DFT-HSE06 gives CaBiOsO6 [P-31c] a computed electronic band gap of 0.00 eV.
DFT-HSE06 predicts that Sr2BiTaO6 [C2/m] has a computed electronic band gap of 3.42 eV.
DFT-HSE06 gives Cs2Pu2O7 [C2/m] a computed electronic band gap of 2.33 eV.
r2SCAN+rVV10 gives Ba2RhAg [R3m] a computed electronic band gap of 0.00 eV.
DFT-r2SCAN predicts that V6PtGa [Amm2] has a computed electronic band gap of 0.00 eV.
DFT-r2SCAN gives Ag15In4Ga [P4/mmm] a computed electronic band gap of 0.00 eV.
r2SCAN+rVV10 predicts that Rb2TlBi [P21/m] has a computed electronic band gap of 0.46 eV.
DFT-r2SCAN predicts that TiVW6 [P4/mmm] has a computed electronic band gap of 0.00 eV.